Simulation summary

WC predicts that TlBiF4 (R-3m) has a formation energy of -2.25 eV/atom.